Simulation summary

| Formula | Space group | Case | Method | Result |
|---|---|---|---|---|
| hexagonal ordered Ta0.5Nb0.5C | P-6m2 | - | WC | cell volume per atom 11 Å^3/atom |
| Mn5FeSn2 | Amm2 | -2% uniaxial strain along [010] | DFT (PBEsol) | electronic density of states near the Fermi level (within about 0.2 eV) 0.810 states/eV per atom; spin polarisation near the Fermi level 20.56 %; largest atomic spin magnetic moment 1.607 μB; strain energy 3.636 meV/atom; axial stress under uniaxial loading (tensile positive) -4.529 GPa |
| monoclinic Pt3PdGeSi3 | Pm | - | DFT (PBE) | electronic density of states near the Fermi level (within about 0.2 eV) 0.234 states/eV per atom |
| cubic MgCr4O8 | F-43m | biaxial ε∥ = -1%, (001) plane | PET-OMat-S (machine-learned potential) | strain energy 0.946 meV/atom; mean in-plane stress (negative in compression) -1.373 GPa |
| rhombohedral Zn3CdSnSiO8 | R3m | - | MACE-MPA-0 (machine-learned potential) | c44 26.47 GPa; polycrystalline Poisson's ratio ν (Hill average) 0.422; isotropic aggregate VP 5.577 km/s; shear sound speed (polycrystalline) 2.048 km/s; Debye temperature from elastic constants 304.9 K |
| Mn6Mg2CN | P4/mmm | - | revPBE | magnetization M 1.2 μB/atom |
| monoclinic CoNiGeSi | P21/m | - | DFT (PBEsol) | ΔHf -0.5 eV per atom |
| antifluorite Na2S | Fm-3m | +0.5% biaxial strain in the (001) plane | PBE+D3(BJ) | calculated minimum direct band gap 2.634 eV |
| TaWN2 | P-3m1 | - | DFT (PBE) | ΔHf -0.6 eV per atom |
| tetragonal Rb5F4I | P4/mmm | 1.5 GPa | DFT (PBE) | unit-cell edge length a 8.785 Å; length of lattice vector c 3.716 Å; density ρ 3.649 g/cm3; average nearest-neighbor distance 2.970 Å; F-site bond length averaged over the 11 nearest neighbours 3.338 Å |
| orthorhombic NaFeSe2 | C2221 | - | mBJ | magnetization M 0.0 μB/atom |
| PtZrSnSe6 | - | two-dimensional crystal | WC | electron affinity (EA) 5.0 eV |